gaseous LaCp2(OSiMe3) by PBE0-D3(BJ) → shortest La-C distance, centre to ligand 2.809 Å, d_max(La-C), center to ligand 2.836 Å, La-O bond distance, center to ligand 2.158 Å, intrinsic atomic orbital (IAO) charge of the central La atom 1.24 e, net Bader charge on the La center 2.00 e
gaseous La(vinyl)Cl2⁺, doublet, rearranged, cation of: dichloro(vinyl)lanthanum by ωB97X-D3(BJ) → minimum La-C distance 2.743 Å, minimum La-Cl distance 2.514 Å
gaseous LaCp3(thf), thf: tetrahydrofuran by PBE0-D3(BJ) → shortest La-C distance, centre to ligand 2.816 Å, d_max(La-C), center to ligand 2.874 Å, La-O bond distance, center to ligand 2.631 Å, intrinsic atomic orbital (IAO) charge of the central La atom 1.10 e, net Bader charge on the La center 1.91 e
gaseous LaCp2(vinyl) by PBE0-D3(BJ) → shortest La-C distance, centre to ligand 2.441 Å, d_max(La-C), center to ligand 2.813 Å, intrinsic atomic orbital (IAO) charge of the central La atom 1.09 e, net Bader charge on the La center 1.86 e
gaseous LaCp2(OEt) by PBE0-D3(BJ) → shortest La-C distance, centre to ligand 2.814 Å, d_max(La-C), center to ligand 2.839 Å, La-O bond distance, center to ligand 2.130 Å, intrinsic atomic orbital (IAO) charge of the central La atom 1.21 e, net Bader charge on the La center 1.99 e
gaseous LaCp3, name: tris(cyclopentadienyl)lanthanum by ωB97X-D3(BJ) → distance from the La centre to the nearest ligand C atom 2.797 Å, largest La–C separation between centre and ligand 2.823 Å, Cp–La–Cp bond angle 120 degrees
gaseous LaCp3(NH2Me) by PBE0-D3(BJ) → shortest La-C distance, centre to ligand 2.814 Å, d_max(La-C), center to ligand 2.870 Å, La-N bond distance, center to ligand 2.696 Å, intrinsic atomic orbital (IAO) charge of the central La atom 1.08 e, net Bader charge on the La center 1.89 e
gaseous LaCp2F by PBE0-D3(BJ) → shortest La-C distance, centre to ligand 2.808 Å, d_max(La-C), center to ligand 2.820 Å, La-F bond distance, center to ligand 2.117 Å, intrinsic atomic orbital (IAO) charge of the central La atom 1.31 e, net Bader charge on the La center 2.02 e